Crystal  System  Theory  Remark  Result
HF + Si(OH)3(PH2) reaction yielding SiF(OH)3 + PH3 in water  undissociated molecules at 1 mol/L in pure water, no explicit solvent  LC-ωPBE-D3(BJ)/SMD//B3LYP-D4  checked against only a few measurements; the continuum hydrates HF too weakly  Gibbs free energy change for the reaction at 25 °C -121.5 kJ mol⁻¹
aqueous-phase conversion of H3PO4 and Ta(O)(OH)2(NHTa(O)(OH)2) to Ta(O)(OH)2(OP(O)(OH)2) and Ta(O)(OH)2(NH2)  undissociated molecules at 1 mol/L in pure water, no explicit solvent  DLPNO-CCSD(T)/CBS//B3LYP-D4 plus ωB97M-V/SMD solvation  checked against only a few measurements  Gibbs free energy change for the reaction at 25 °C -50.1 kJ mol⁻¹
aqueous reaction CH3C(O)OOH + H16Ge10O2 (SMILES [OH][Ge]1([OH])[GeH]2[GeH2][GeH]3[GeH2][GeH]([GeH2]2)[GeH2][GeH]1[GeH2]3) → CH3COOH + H16Ge10O3 (SMILES [OH][Ge]1([OH])[O][GeH]2[GeH2][GeH]3[GeH2][GeH]([GeH2]2)[GeH2][GeH]1[GeH2]3)  undissociated molecules at 1 mol/L in pure water, no explicit solvent  ωB97M-V/C-PCM//B3LYP-D4  checked against only a few measurements  Gibbs free energy change for the reaction at 25 °C -352.0 kJ mol⁻¹
H2O2 + SiF2(OH)(NHSiH3) reaction yielding SiH3(NH2) + SiF2(OH)(OOH) in water  undissociated molecules at 1 mol/L in pure water, no explicit solvent  DLPNO-CCSD(T)/CBS//B3LYP-D4 plus ωB97M-V/SMD solvation  checked against only a few measurements  Gibbs free energy change for the reaction at 25 °C 1.5 kJ mol⁻¹
transformation of Si(OH)3(CH2Si(OH)3) into Si(OH)3(CH3) and SiF(OH)3 by reaction with HF under aqueous conditions  undissociated molecules at 1 mol/L in pure water, no explicit solvent  ωB97M-V/C-PCM//B3LYP-D4  checked against only a few measurements  Gibbs free energy change for the reaction at 25 °C -127.6 kJ mol⁻¹
H2O + Si(SiH3)3(NHSiH3) reaction yielding SiH3(NH2) + Si(OH)(SiH3)3 in water  undissociated molecules at 1 mol/L in pure water, no explicit solvent  LC-ωPBE-D3(BJ)/SMD//B3LYP-D4  checked against only a few measurements  Gibbs free energy change for the reaction at 25 °C -19.9 kJ mol⁻¹
SiH(CH3)2(OSiH3) + H2O reaction yielding SiH(OH)(CH3)2 + SiH3(OH) in water  undissociated molecules at 1 mol/L in pure water, no explicit solvent  DLPNO-CCSD(T)/CBS//B3LYP-D4 plus ωB97M-V/SMD solvation  checked against only a few measurements  Gibbs free energy change for the reaction at 25 °C 8.9 kJ mol⁻¹
aqueous reaction HF + [SiF3(OAl(OH)3)]⁻ → SiF4 + [Al(OH)4]⁻  undissociated molecules at 1 mol/L in pure water, no explicit solvent  ωB97M-V/SMD//B3LYP-D4  checked against only a few measurements; the continuum hydrates HF too weakly; continuum solvation is poor at so high a charge  Gibbs free energy change for the reaction at 25 °C 29.8 kJ mol⁻¹; reaction energy (electronic, no ZPE or thermal corrections) 39.2 kJ mol⁻¹
the aqueous reaction HOCl + GeH(OH)(SiH3)2 → HCl + GeH(OH)(SiH3)(OSiH3)  undissociated molecules at 1 mol/L in pure water, no explicit solvent  DLPNO-CCSD(T)/CBS//B3LYP-D4 plus ωB97M-V/SMD solvation  checked against only a few measurements  Gibbs free energy change for the reaction at 25 °C -363.8 kJ mol⁻¹
NH2OH + Si(GeH3)4 reaction yielding Si(GeH3)3(ONH2) + GeH4 in water  undissociated molecules at 1 mol/L in pure water, no explicit solvent  ωB97M-V/SMD//B3LYP-D4  checked against only a few measurements  Gibbs free energy change for the reaction at 25 °C -33.6 kJ mol⁻¹; reaction energy (electronic, no ZPE or thermal corrections) -24.6 kJ mol⁻¹
SiF3(SiH(SiH3)2) + H2O → SiF3(OH) + SiH2(SiH3)2 (in water)  undissociated molecules at 1 mol/L in pure water, no explicit solvent  PBE0-D3(BJ)/SMD//B3LYP-D4  checked against only a few measurements  Gibbs free energy change for the reaction at 25 °C -94.4 kJ mol⁻¹
NH2OH + SiH(GeH3)3 reaction yielding Si(GeH3)3(ONH2) + H2 in water  undissociated molecules at 1 mol/L in pure water, no explicit solvent  r²SCAN-D4/SMD//B3LYP-D4  checked against only a few measurements  Gibbs free energy change for the reaction at 25 °C -36.9 kJ mol⁻¹
transformation of TiF3(OSi(OH)3) into Si(OH)4 and TiF3(OH) by reaction with H2O under aqueous conditions  undissociated molecules at 1 mol/L in pure water, no explicit solvent  ωB97M-V/C-PCM//B3LYP-D4  checked against only a few measurements  Gibbs free energy change for the reaction at 25 °C 0.6 kJ mol⁻¹
HCl + Hf(OH)3(NH2) reaction yielding NH3 + HfCl(OH)3 in water  undissociated molecules at 1 mol/L in pure water, no explicit solvent  LC-ωPBE-D3(BJ)/SMD//B3LYP-D4  checked against only a few measurements  Gibbs free energy change for the reaction at 25 °C -112.1 kJ mol⁻¹
transformation of TiF3(OSi(OH)3) into TiF3(OOH) and Si(OH)4 by reaction with H2O2 under aqueous conditions  undissociated molecules at 1 mol/L in pure water, no explicit solvent  r²SCAN-D4/SMD//B3LYP-D4  checked against only a few measurements  Gibbs free energy change for the reaction at 25 °C -10.5 kJ mol⁻¹
the aqueous reaction H2O2 + Si(OH)3(OSc(OH)2(H2O)) → Sc(OH)2(OOH)(H2O) + Si(OH)4  undissociated molecules at 1 mol/L in pure water, no explicit solvent  ωB97M-V/C-PCM//B3LYP-D4  checked against only a few measurements  Gibbs free energy change for the reaction at 25 °C 8.7 kJ mol⁻¹
Br2 + Al(OH)2(AsH2)(H2O) reaction yielding AsH2Br + AlBr(OH)2(H2O) in water  undissociated molecules at 1 mol/L in pure water, no explicit solvent  PBE0-D3(BJ)/SMD//B3LYP-D4  checked against only a few measurements  Gibbs free energy change for the reaction at 25 °C -258.2 kJ mol⁻¹
NH2OH + SiH(SiH3)2(OSiH3) reaction yielding Si(ONH2)(SiH3)2(OSiH3) + H2 in water  undissociated molecules at 1 mol/L in pure water, no explicit solvent  DLPNO-CCSD(T)/CBS//B3LYP-D4 plus ωB97M-V/SMD solvation  checked against only a few measurements  Gibbs free energy change for the reaction at 25 °C -65.7 kJ mol⁻¹
transformation of In(NH2)2(NH3)(NHIn(NH2)2(NH3)) into In(OH)(NH2)2(NH3) and In(NH2)3(NH3) by reaction with H2O under aqueous conditions  undissociated molecules at 1 mol/L in pure water, no explicit solvent  PBE0-D3(BJ)/SMD//B3LYP-D4  checked against only a few measurements  Gibbs free energy change for the reaction at 25 °C -16.5 kJ mol⁻¹
HCl + AlCl2(NH2)(H2O) reaction yielding NH3 + AlCl3(H2O) in water  undissociated molecules at 1 mol/L in pure water, no explicit solvent  ωB97M-V/SMD//B3LYP-D4  checked against only a few measurements  Gibbs free energy change for the reaction at 25 °C 6.9 kJ mol⁻¹; reaction energy (electronic, no ZPE or thermal corrections) 5.4 kJ mol⁻¹
the aqueous reaction H2O + ZrF3(NH2) → NH3 + ZrF3(OH)  undissociated molecules at 1 mol/L in pure water, no explicit solvent  LC-ωPBE-D3(BJ)/SMD//B3LYP-D4  checked against only a few measurements  Gibbs free energy change for the reaction at 25 °C -74.1 kJ mol⁻¹
the aqueous reaction HCl + In(NH2)2(NH3)(NHIn(NH2)2(NH3)) → InCl(NH2)2(NH3) + In(NH2)3(NH3)  undissociated molecules at 1 mol/L in pure water, no explicit solvent  PBE0-D3(BJ)/SMD//B3LYP-D4  checked against only a few measurements  Gibbs free energy change for the reaction at 25 °C -120.1 kJ mol⁻¹
S(O)2(OH)(OOH) + Ge(GeH3)4 reaction yielding H2SO4 + Ge(GeH3)3(OGeH3) in water  undissociated molecules at 1 mol/L in pure water, no explicit solvent  r²SCAN-D4/SMD//B3LYP-D4  checked against only a few measurements  Gibbs free energy change for the reaction at 25 °C -337.7 kJ mol⁻¹
NH2OH + GeH(OH)2(GeH3) reaction yielding GeH(OH)2(ONH2) + GeH4 in water  undissociated molecules at 1 mol/L in pure water, no explicit solvent  r²SCAN-D4/SMD//B3LYP-D4  checked against only a few measurements  Gibbs free energy change for the reaction at 25 °C -10.5 kJ mol⁻¹